Simulation summary

r2SCAN+rVV10 run on Pca2_1 HfO2:(Al,Si) with 6.25% Al and 3.12% Si on the cation sublattice and 1.56% charge-compensating V_O on the O sublattice, stress-free, one quasi-random Hf29Al2SiO63 cell finished: average transverse effective charge Z*_T of Al = 3.33 e, average transverse effective charge Z*_T of Hf = 5.14 e, average transverse effective charge Z*_T of Si = 4.36 e, average transverse effective charge Z*_T of O = -2.54 e
scalar-relativistic r2SCAN run on isolated neutral H–V diatomic system, lowest electronic state found, head-on collision, by centre-of-mass energy (remark: not checked against measurements) finished: distance of closest approach at 300 eV = 0.2803 Å, distance of closest approach at 1000 eV = 0.1444 Å, distance of closest approach at 3000 eV = 0.0697 Å